First-principles data

GaV2N (space group P6_3/mmc), ISPIN = 1 by r²SCAN -> theoretical density 6.69 g cm⁻³, E_coh 5.10 eV per atom, total density of states (TDOS) at EF 0.756 per eV per atom
GaPd4La2Ge3(112) slab (space group P-4m2) by RPBE -> RPBE molecular adsorption energy of H2S -0.33 eV
Ag3Sb(021) slab (space group Pmmn) by r²SCAN -> γ_surf 0.61 J m-2
GaPb11Cs12Br24Cl12 (space group P1) by r²SCAN -> theoretical density 4.66 g cm⁻³, energy relative to competing phases 33 meV per atom, E_coh 3.05 eV per atom
SnZn2SiAs4 (space group I-4), Nb(Sn) by the study of a defect in HSE06 (with r²SCAN's lattice and size correction) -> donor level below the CBM (HSE06) 1.24 eV, EA − E_VBM of the defect (HSE06) 1.02 eV, min(ET − EV, EC − ET) for the deepest defect level in HSE06 0.41 eV
WScB4(010) slab (space group Pbam) by r²SCAN -> γ_surf 2.91 J m-2
Pb24ZrTi7O40 (space group P1), (100) surface by r²SCAN -> γ_surf 0.37 J m-2
double perovskite barium nickel tungstate(111) slab by r²SCAN+U (remark: may be polar) -> γ_surf 1.70 J m-2